Within PBEsol on r2SCAN geometries, vacancy-mediated migration of calcium in iridium monosilicide [Pnma] (substitutional on the Si site, paired with a Si vacancy, b < a < c setting) (remark: not checked against measurements; the whole cell distorts, so it may depend on the cell's size; an upper bound; activation energies built on it missed their lab check) is found to have a diffusion barrier along [010] of 2.13 eV, an upper bound on E_m for in-plane migration in (100) of 2.82 eV, an upper bound on the migration barrier for three-dimensional diffusion of 2.82 eV and an E_saddle,max (solute hops) − E_min (solute–vacancy pair) of 0.70 eV. Within transition-state theory on PBEsol, a single Cl atom adsorbed on Ru(10-10) (remark: the same calculation in r2SCAN+rVV10 missed its lab check on barriers) is found to have a hop frequency per pathway in the easiest direction at 25 °C of 310000 s⁻¹, a hop frequency per pathway in the easiest direction at 100 °C of 7.7e+06 s⁻¹, a hop frequency per pathway in the easiest direction at 250 °C of 3e+08 s⁻¹ and a hop frequency per pathway in the easiest direction at 400 °C of 2.3e+09 s⁻¹.